HSE06 on r²SCAN geometries run on amorphous In-Ga-Zn oxide (In:Ga:Zn = 3:2:1), O atom (bonded to 3 In and 1 Ga; 2.73 Å from the defect) at an O vacancy holding two H (charge 0; as two H on metals; the missing O was bonded to 2 In and 1 Ga; nearest metals Ga at 2.0 Å, In at 2.0 Å, In at 2.2 Å, Ga at 3.2 Å and Ga at 3.4 Å) (remark: such values missed their lab check; a learned potential made the glass) finished: ¹⁷O quadrupolar coupling constant C_Q = 2.74 MHz
rev-vdW-DF2 run on uncovered (110) face of molybdenum, band of the N-H stretch of NH bonded to three Mo (one mode per cell) at the reacting site after the step NH2* → NH* + H* (earlier: NH2 is adsorbed alone), 1.1 nm² per periodic cell (remark: not checked against measurements; the product may have lower forms) finished: IR intensity per cell with the field normal to the surface = 18 km/mol
HISS run on beta-gallium oxide [C2/m], pair made of a Ga vacancy and a N-on-O substitution, Ga site: 4-fold O coordination, mean distance 1.84 Å, O site: 3-fold Ga coordination, mean distance 1.87 Å, net moment 1 μB (q = -1) and 0 μB (q = -2), metastable geometry for q = -1 (remark: one charge is never the lowest (negative U); the host also self-traps holes; such barriers missed their lab check, and real ones can be far lower) finished: Marcus barrier height for hole trapping at the defect with charge -2 = 0.18 eV
RPBE on rescaled rev-vdW-DF2 geometries run on H in place of one Mo atom 0.6 Å below the Si-terminated Mo3Si(110) surface, H sits at the side of the vacancy, whose formation is included (remark: the same calculation in rev-vdW-DF2 missed its lab check on pure metals) finished: E_subst(H_Mo) relative to ½ H₂(g) and Mo(s) = 1.70 eV, segregation energy relative to the equivalent site 4.1 Å below the surface (negative if this site is favored) = -0.43 eV
a mean-field microkinetic model on r²SCAN+rVV10//rev-vdW-DF2 (worse than guessing on published processes) run on thermal ALD of Co on Co(0001) from CoCp2, then CH3CH2OH, doses: 10 Pa for 2 s then 100 Pa for 10 s, with 5 s purges (remark: this model missed its lab check; the model has no sink for the precursor's carbon, so any that stays limits growth; saturation is unsure, as dense layers rebuild the surface; no growth of Co, with solid C favoured; that may be false, as this functional puts deposition too far uphill) finished: net GPC (Co, 100 °C) = 0.00 atoms/nm², net GPC (Co, 200 °C) = 0.00 atoms/nm², net GPC (Co, 300 °C) = 0.00 atoms/nm², net GPC (Co, 400 °C) = 0.00 atoms/nm²
r²SCAN+rVV10 run on WO₃ in non-crystalline form, reaction W-O + H2S → W-SH + H-O of one molecule with one W-O bond, one 1.93 Å bond taken as typical, in a 109° W–O–W linkage with 6 O on the attacked W and 2 W on the leaving-group O, reactant state with the molecule nearby (remark: a learned potential made the glass; its cells are open ones, with large voids) finished: W–O distance for the scissile bond (attacked to departing atom) = 1.93 Å, interatomic distance from the attacked W center to the S of the reacting molecule = 4.58 Å, internuclear distance r from the transferred H to the S of the attacking molecule = 1.34 Å, distance of the transferred hydrogen atom from the leaving oxygen atom = 2.99 Å
HSE06-D3(BJ)//r²SCAN+rVV10 run on (0001)-oriented beta-Si₃N₄ with surface concentrations of 6.0 NH₂/nm2 and 6.0 NH/nm2, reaction N-H* + N-Ta(NMe2)4* → (N)2Ta(NMe2)3* + HNMe2 (later ligand exchange; following N-H* + Ta(NMe2)5 → N-Ta(NMe2)4* + HNMe2; the grafted Ta is bonded to one NH of the surface), A_cell = 1.50 nm² (remark: not checked against measurements; may be largely strain) finished: ΔE_rxn (to separated products) = 0.92 eV, E_adsorbed products − E_reactants, before desorption = 0.66 eV, desorption energy of the gaseous byproduct = 0.26 eV
DD-PBE0 run on hydrogen interstitial (H_i) in amorphous In-Ga oxide with In:Ga = 1:5, 180-atom model no. 3, EF = E_CBM, chemical potential from ½H₂ (remark: a learned potential made the glass; the activation energy is too high, to judge by measurements) finished: combined formation (lowest) and long-range migration energy, E_f + Eb, in the +1 charge state = 1.04 eV